In2Au9Sr (R-3m, No. 166); r2SCAN meta-GGA; mean Bader atomic volume of strontium: 18.6 Å^3; mean Bader atomic volume of gold: 20.8 Å^3; mean Bader atomic volume of indium: 21.5 Å^3
Au5MgY4 (P4/mmm, No. 123); r2SCAN meta-GGA; mean Bader atomic volume of yttrium: 15.4 Å^3; mean Bader atomic volume of magnesium: 6.5 Å^3; mean Bader atomic volume of gold: 30.5 Å^3
Ba2SrP2O8 (R-3m, No. 166); r2SCAN meta-GGA; mean Bader atomic volume of barium: 21.7 Å^3; mean Bader atomic volume of strontium: 17.2 Å^3; mean Bader atomic volume of phosphorus: 2.8 Å^3; mean Bader atomic volume of oxygen: 14.8 Å^3
Ba2Ca6Ir (Fm-3m); r2SCAN meta-GGA; mean Bader atomic volume of barium: 45.2 Å^3; mean Bader atomic volume of calcium: 38.3 Å^3; mean Bader atomic volume of iridium: 70.4 Å^3
Pt14NiV (P4/mmm, No. 123); r2SCAN meta-GGA; mean Bader atomic volume of vanadium: 8.8 Å^3; mean Bader atomic volume of nickel: 9.8 Å^3; mean Bader atomic volume of platinum: 15.7 Å^3
NbYB3 (P2_1/m, No. 11); r2SCAN meta-GGA; mean Bader atomic volume of yttrium: 15.0 Å^3; mean Bader atomic volume of niobium: 14.4 Å^3; mean Bader atomic volume of boron: 10.5 Å^3
ZnIrTaO6 (P42nm); r2SCAN meta-GGA; mean Bader atomic volume of zinc: 8.6 Å^3; mean Bader atomic volume of iridium: 11.3 Å^3; mean Bader atomic volume of tantalum: 9.1 Å^3; mean Bader atomic volume of oxygen: 11.8 Å^3
Rh13Mg3 (Amm2, No. 38); r2SCAN meta-GGA; mean Bader atomic volume of magnesium: 5.2 Å^3; mean Bader atomic volume of rhodium: 16.2 Å^3